Calculated properties

calcium rhodium gallium germanide Ca3RhGa3Ge2 [P-62m], neutral antisite Ge on the Ga sublattice, 27-atom supercell, elemental reference states by r2SCAN meta-GGA -> defect formation energy 0.03 eV
MgHf12Al3 intermetallic [P4/mmm], neutral antisite Mg on the Al sublattice (site 1 of 2), 32-atom supercell, elemental reference states by TM (remark: doubtful: it includes the strain energy of another functional's geometry) -> defect formation energy 1.17 eV
CaPtCuGa2 intermetallic [I-4m2], neutral antisite Ga on the Cu sublattice, 25-atom supercell, elemental reference states by PET-OMAD-S (machine-learned potential) -> defect formation energy -0.25 eV
MgV2O2F6 [C2], neutral native O interstitial, 33-atom supercell, elemental reference states by HSE06 hybrid DFT (remark: doubtful: it includes the strain energy of another functional's geometry) -> defect formation energy 1.70 eV